Calculated properties

According to r²SCAN, triclinic GeHf2O6 (space group P-1) has a ΔH_f of -3.1 eV per atom. At the r2SCAN+rVV10 level, triclinic Sb2Se7Si (space group P-1) shows a ΔH_f of -0.2 eV per atom. According to r²SCAN, monoclinic Ag2GeIn (space group P2_1/m) has a ΔH_f of 0.0 eV per atom. At the r²SCAN level, hexagonal LaO3Sr2 (space group P6_3/mmc) shows a ΔH_f of -3.0 eV per atom. At the r²SCAN level, GaSnO2 (space group R-3m) shows a ΔH_f of -1.5 eV per atom. According to r2SCAN+U+rVV10, monoclinic Ni2O5Sn (space group C2/c) has a ΔH_f of -1.2 eV per atom. According to r²SCAN, monoclinic BaCoTe3 (space group P2_1/c) has a ΔH_f of -0.8 eV per atom. At the r²SCAN level, orthorhombic Ba2Bi2OSe4 (space group Pnma) shows a ΔH_f of -1.4 eV per atom. According to r2SCAN+rVV10, monoclinic IrPtS5Zr (space group C2/m) has a ΔH_f of -0.9 eV per atom. According to r2SCAN+rVV10, orthorhombic Br7IrPt (space group C222) has a ΔH_f of -0.3 eV per atom. At the r2SCAN+rVV10 level, monoclinic Ge3SiTe5 (space group Cm) shows a ΔH_f of 0.0 eV per atom. According to r2SCAN+rVV10, TcClF3 (space group P-421m) has a ΔH_f of -2.0 eV per atom. According to r2SCAN+rVV10, monoclinic NiRuTaTe2 (space group P2_1/m) has a ΔH_f of -0.3 eV per atom. At the r2SCAN+rVV10 level, monoclinic Ag2HfO5Si (space group P2_1/c) shows a ΔH_f of -2.3 eV per atom. At the r²SCAN level, Ca5Hf3Ge6SiTeO28 (space group Pm) shows a ΔH_f of -2.6 eV per atom. At the r²SCAN level, LaCu5Si (space group Cmcm) shows a ΔH_f of -0.2 eV per atom. At the r2SCAN+rVV10 level, orthorhombic Bi3Pd3Y (space group Cmc2_1) shows a ΔH_f of -0.6 eV per atom. At the r²SCAN level, triclinic As2C2Ca (space group P-1) (nonmagnetic calculation) shows a ΔH_f of -0.5 eV per atom. According to r2SCAN+rVV10, monoclinic P4Ru3 (space group C2/m) has a ΔH_f of -0.6 eV per atom. At the r2SCAN+U level, orthorhombic CoMnO4Ti (space group Imma) shows a ΔH_f of -2.3 eV per atom. At the r²SCAN level, trigonal Co3MnO8 (space group P-3m1) shows a ΔH_f of -1.3 eV per atom. According to r²SCAN, cubic BNiV (space group F-43m) has a ΔH_f of -0.2 eV per atom. At the r²SCAN level, Ta2Se3 (space group P21/m) shows a ΔH_f of -0.9 eV per atom. At the r²SCAN level, monoclinic CrSn4Ti2 (space group C2/m) shows a ΔH_f of -0.1 eV per atom.